DFT results

[B3LYP-D4/C-PCM] third TS of the aqueous MoO2(OH)-OMoO2OH + HCl reaction (Mo-O bond-breaking pathway, cluster model of MoO3), 3 further explicit waters, etchant at 1 mol/L, its parts already together, a path on which the metal first binds the new group; at this point: Mo-O breaks: Mo-O distance (bond to the leaving group) = 3.017 Å, magnitude of the imaginary frequency = 82 cm-1
[ωB97X-D3(BJ)] the gas-phase reaction MoCl5 + C6H5OH → Mo(OC6H5)Cl4 + HCl, second reactant: a molecular model of a phenolic hydroxyl; surface modeled: an oxidised carbon mask, or a resist: Mo-O distance (new bond in the first product) = 1.78 Å, Mo-O Mayer bond order (new bond in the first product) = 1.11, Hirshfeld charge on the Mo in the first product = 0.72 e, H-Cl distance (new bond in the second product) = 1.28 Å, H-Cl Mayer bond order (new bond in the second product) = 0.99
[ωB97X-D3(BJ)] gaseous Mo(OAc)3, name: tris(acetato)molybdenum: Mo-O distance (center to ligand) = 2.136 Å, smallest O-Mo-O angle = 61 degrees, largest O-Mo-O angle = 163 degrees
[PBE0-D3(BJ)] gaseous MoOF3: Mo-O distance (centre to ligand) = 1.646 Å, Mo-F distance (centre to ligand) = 1.850 Å, intrinsic atomic orbital charge on the central Mo = 1.93 e, Bader charge on the central Mo = 2.64 e
[ωB97X-D3(BJ)] gaseous MoO2ClI⁺, doublet, cation of: chloroiododioxomolybdenum: Mo-O distance (center to ligand) = 1.649 Å, Mo-Cl distance = 2.203 Å, Mo-I distance = 2.729 Å, Cl-Mo-I angle = 116 degrees, Cl-Mo-O angle = 113 degrees, smallest I-Mo-O angle = 101 degrees
[ωB97X-D3(BJ)] gas-phase proton-transfer reaction MoCl5 + H2O2 → Mo(OOH)Cl4 + HCl: Mo-O distance (new bond in the first product) = 1.88 Å, Mo-O Mayer bond order (new bond in the first product) = 1.32, Hirshfeld charge on the Mo in the first product = 0.69 e, H-Cl distance (new bond in the second product) = 1.28 Å, H-Cl Mayer bond order (new bond in the second product) = 0.99
[ωB97X-D3(BJ)] gas-phase reaction MoOF4 + HOSiH2OSiH2OH → Mo(OSiH2OSiH2OH)(OH)F4, second reactant: a molecular model of a pair of neighbouring silanols; surface modeled: silica: Mo-O distance (new bond in the product) = 1.83 Å, Mo-O Mayer bond order (new bond in the product) = 1.02, H-O distance (shorter new bond in the product) = 0.97 Å, H-O Mayer bond order (shorter new bond in the product) = 0.91, H-O distance (longer new bond in the product) = 1.00 Å, H-O Mayer bond order (longer new bond in the product) = 0.86
[ωB97X-D3(BJ)] gaseous MoOFCl, name: chlorofluorooxomolybdenum: Mo-O distance = 1.644 Å, Mo-F distance = 1.873 Å, Mo-Cl distance = 2.271 Å, Cl-Mo-F angle = 118 degrees, Cl-Mo-O angle = 118 degrees, F-Mo-O angle = 125 degrees
[ωB97X-D3(BJ)] gaseous MoOS2, name: oxodisulfidomolybdenum: Mo-O distance = 1.668 Å, Mo-S distance (center to ligand) = 2.106 Å, O-Mo-S angle = 110 degrees, S-Mo-S angle = 110 degrees
[ωB97X-D3(BJ)] gaseous MoOF⁺, triplet, cation of: fluorooxomolybdenum: Mo-O distance = 1.613 Å, Mo-F distance = 1.829 Å, F-Mo-O angle = 129 degrees
[PBE0-D3(BJ)] gaseous MoO2I2: Mo-O distance (centre to ligand) = 1.662 Å, Mo-I distance (centre to ligand) = 2.599 Å, intrinsic atomic orbital charge on the central Mo = 1.37 e, Bader charge on the central Mo = 2.20 e
[ωB97X-D3(BJ)] gaseous Mo(acac)2⁺, quartet, cation of: bis(acetylacetonato)molybdenum: Mo-O distance (center to ligand) = 1.987 Å, smallest O-Mo-O angle = 85 degrees, largest O-Mo-O angle = 123 degrees
[ωB97X-D3(BJ)] gaseous MoOBr3, name: tribromooxomolybdenum: Mo-O distance = 1.637 Å, Mo-Br distance (center to ligand) = 2.382 Å, smallest Br-Mo-Br angle = 103 degrees, largest Br-Mo-Br angle = 116 degrees, smallest Br-Mo-O angle = 104 degrees, largest Br-Mo-O angle = 115 degrees
[ωB97X-D3(BJ)] gaseous MoO2H2, name: dihydridodioxomolybdenum: Mo-O distance (center to ligand) = 1.659 Å, Mo-H distance (center to ligand) = 1.716 Å, H-Mo-H angle = 119 degrees, H-Mo-O angle = 107 degrees, O-Mo-O angle = 109 degrees
[ωB97X-D3(BJ)] gas-phase proton-transfer reaction MoO2Br2 + H2O2 → MoO2(OOH)Br + HBr: Mo-O distance (new bond in the first product) = 1.92 Å, Mo-O Mayer bond order (new bond in the first product) = 1.05, Hirshfeld charge on the Mo in the first product = 0.89 e, H-Br distance (new bond in the second product) = 1.42 Å, H-Br Mayer bond order (new bond in the second product) = 0.99
[ωB97X-D3(BJ)] the gas-phase protolysis MoH2Cp2 + CH3OH → MoH(CH3O)Cp2 + H2: Mo-O distance (new bond in the first product) = 2.03 Å, Mo-O Mayer bond order (new bond in the first product) = 0.76, Hirshfeld charge on the Mo in the first product = 0.49 e, H-H distance (new bond in the second product) = 0.76 Å, H-H Mayer bond order (new bond in the second product) = 1.00